| crystal | functional | remark | adatom adsorption energy, E_ads = E(slab+atom) − E(slab) − E(atom) [eV] |
|---|---|---|---|
| single Co adatom on the Ta(110) surface whose outermost layer is one-quarter Pb | r2SCAN+rVV10 | this method missed its lab check on metal adatoms; the adatom is metastable, as it's lower once it enters or rearranges the surface; functionals disagree on its spin; the added element's arrangement is assumed | -4.005 |
| a single F adatom on W(100) | RPBE | not checked against measurements | -5.291 |
| single adsorbed nickel atom on (111)-oriented copper strained 3% in biaxial tension | RPBE | the same calculation in r2SCAN+rVV10 missed its lab check on metal adatoms | -2.533 |
| lone Y ad-atom on Ni(111) | r2SCAN+rVV10 | this method missed its lab check on metal adatoms | -5.754 |
| lone cobalt atom on iridium (111) carrying 25% of a monolayer of carbon | DFT (PBEsol) | the same calculation in r2SCAN+rVV10 missed its lab check on metal adatoms; the added element's arrangement is assumed | -6.981 |
| lone Ti ad-atom on Rh(100) | DFT (PBEsol) | the same calculation in r2SCAN+rVV10 missed its lab check on metal adatoms | -7.509 |
| single P adatom on the bare Ti termination of TiN(111) | RPBE | not checked against measurements; the slab's magnetism may be an artefact | -5.268 |
| adsorbed Fe monomer on ML 1T-SnS2 | rev-vdW-DF2 | the same calculation in r2SCAN+rVV10 missed its lab check on metal adatoms | -4.153 |